{"formula": "RbTaSCl4", "sg": "#5", "case": "under biaxial strain of -1% in the (010) plane", "xc": "TASK", "computed band gap [eV]": 3.29}
{"formula": "YTi2Al4", "sg": "I4/mmm", "xc": "DFT (LDA)", "computed band gap [eV]": 0.00}
{"formula": "wurtzite-derived Mg2SbN3", "sg": "Cmc21", "case": "-2.4% uniaxial strain along [001]", "xc": "DFT-PBEsol", "computed band gap [eV]": 1.36}
{"formula": "CuAlSiSe4", "sg": "#82", "xc": "AM05", "computed band gap [eV]": 1.82}
{"formula": "Pd2GeSi", "sg": "Fm-3m", "xc": "PBEsol+DMFT", "computed band gap [eV]": 0.00}
{"formula": "alpha-germanium(II) telluride", "case": "shear strain of +1.8% between the [11-20] and [1-100] directions", "xc": "HSEsol", "computed band gap [eV]": 0.58, "expt.": "unstrained GeTe (R3m): optical gap = 0.5 eV"}
{"formula": "ScAgSSe", "sg": "#160", "xc": "DFT (LDA)", "computed band gap [eV]": 0.71}
{"formula": "La3Y2LuSb3P3", "sg": "#8", "xc": "DFT-PBEsol", "computed band gap [eV]": 0.00}